At the r2SCAN level, the (001) surface of δ-HfN (13.5 Å thick film) shows a DOS within ~0.2 eV of E_F of 0.266 states/eV per atom. At the PBE level, Sc5AlN6 (C2/m) shows a K_0 of 203 GPa. At the PW91 level, a sheet of GeCrTe3 shows an E_vac − E_CBM of 4.7 eV. At the PET-OMat-S (machine-learned potential) level, In3GaN2As2 (Pm) shows a ΔH_f of 0.0 eV per atom. At the r2SCAN level, W5Mo (Cmmm) shows a DOS within ~0.4 eV of E_F of 0.448 states/eV per atom. At the PBE0@PBE level, a sheet of WMoO6 (Pmc21) (2L) shows a calculated E_g of 2.9 eV. At the LDA level, the (100) surface of Cd5S3Se2 (I-4m2) (4.2 Å thick film) (remark: doubtful: it includes the strain energy of another functional's geometry) shows a surface energy γ of 0.4 J m-2. According to PBE, the (110) surface of NaScPd2 (P4/mmm) (6.8 Å thick film) (remark: doubtful) has a DOS within ~0.2 eV of E_F of 0.569 states/eV per atom.